{"compound": "ordered Hf0.6Zr0.4Se2", "space_group": "No. 164", "system": "Te dopant on a Se site (site 1 of 5), 1 out of 30", "method": "PBE+D3(BJ)", "substitutional energy [eV]": 0.8}
{"compound": "ordered InSe0.5S0.5", "space_group": "No. 160", "system": "As dopant on a S site, 1 out of 7", "method": "LDA", "remark": "doubtful: it includes the strain energy of another functional's geometry", "substitutional energy [eV]": 1.5}
{"compound": "ordered W0.75Mo0.25O3", "space_group": "No. 25", "system": "Ta dopant on a W site (site 2 of 2), 1 out of 6", "method": "PET-OMAD-S (machine-learned potential)", "substitutional energy [eV]": -0.9}
{"compound": "ordered Sn0.5Si0.5O2", "space_group": "No. 65", "system": "Sb dopant on a Sn site, 1 out of 4", "method": "PBE+D3", "remark": "doubtful: it includes the strain energy of another functional's geometry", "substitutional energy [eV]": 2.1}
{"compound": "β′-MoO3", "system": "N dopant on an O site (site 6 of 6), 1 out of 24", "method": "PBEsol", "substitutional energy [eV]": 4.7}
{"compound": "La2AuAgAl6", "space_group": "No. 35", "system": "Pb dopant on an Al site (next to 1 Ag and 4 Al), 1 out of 18", "method": "RPBE", "remark": "doubtful: it includes the strain energy of another functional's geometry", "substitutional energy [eV]": 0.9}
{"compound": "ordered CdAs0.5P1.5", "space_group": "No. 5", "system": "In dopant on a Cd site, 1 out of 8", "method": "r²SCAN", "substitutional energy [eV]": 0.6}
{"compound": "Na2HCl", "space_group": "No. 12", "system": "Se dopant on a Cl site, in-plane biaxial strain of +0.5%, (10-10) orientation (pseudocubic {211}), 1-in-9 substitution", "method": "MACE-MPA-0 (machine-learned potential)", "substitutional energy [eV]": 1.6}
{"compound": "NbReSi", "space_group": "No. 157", "system": "Al dopant on a Si site (6-fold site), 1 out of 9", "method": "PBEsol", "remark": "doubtful: it includes the strain energy of another functional's geometry", "substitutional energy [eV]": 0.9}
{"compound": "Sb2O5", "space_group": "C2/c", "system": "Ti substituting for Sb, 1 in 8", "method": "PBE", "substitutional energy [eV]": -3.8}
{"compound": "Ti3Se4Te2", "space_group": "No. 164", "system": "P dopant on a Te site, 1 out of 8", "method": "PBE+D3(BJ)", "substitutional energy [eV]": 0.5}
{"compound": "2H-MoTe2", "system": "Fe dopant on a Mo site, 1 out of 8", "method": "r2SCAN+rVV10", "substitutional energy [eV]": 1.8}